DFT results

- non-crystalline HfO2 with 6.7 surface OH groups per square nanometer, reaction [C2H5O]* + HfI4 → I* + [C2H5O]HfI3 at a full inhibitor layer of ethanol (bound by EtOH + OH* → C2H5O* + H2O; 5.9 per nm²), supercell area 1.19 nm², p_gas = 10 Pa: transition-state theory on optB88-vdW//r2SCAN+rVV10 (remark: not checked against measurements; from a constrained structure, not a true saddle; in the adsorbed product the ligand only bridges to the surface; one patch of a glass that a learned potential made; the products lie above the transition state; with estimated vibrations) log10 kr (reverse reaction, kr in s⁻¹) at 250 °C 11.3
- Cl-covered Si(001)-2×1, reaction GeH4(g) + Cl* → GeH3* + HCl(g) (exchange with a surface group; the two bonds swap partners) at a surface Ge atom next to Ge, 2.36 nm² cell: ωB97M-V//r2SCAN+rVV10 (remark: not checked against measurements) precursor-state adsorption energy before reaction (negative = bound) -0.16 eV, reaction energy after desorption of the gaseous product, relative to the separated reactants 0.00 eV, energy of the adsorbed products relative to the separated reactants, before desorption 0.09 eV
- bare (100) face of TiN, reaction SiH2I2 → SiH2I* + I*, simulation cell cross-section 1.16 nm²: rev-vdW-DF2//r2SCAN+rVV10 (remark: not checked against measurements) ΔEr for forming the adsorbed products from the non-interacting reactants -2.09 eV
- Si dangling bond (backed by three Si) with added Cl near the interface of nitrided SiO2 on Si(001), at a depth of 1.4 Å in the Si from interface 1: HISS (remark: one site in one model; the site was built around H, so may be tight; a lower structure may be missing; not checked against measurements) ΔE_pass (molecular Cl2 reference, EF at Si midgap, negative if exothermic) -2.60 eV, HCl passivation energy E_pass with 1/2 H2 evolved (EF = Ev + Eg/2 of Si, exothermic if negative) -1.58 eV